| Formula | Space group | Method | Average DOS within approximately ±0.4 eV of the Fermi level [states/eV per atom] |
|---|---|---|---|
| NbWAl10 | R-3, rhombohedral | WC | 0.217 |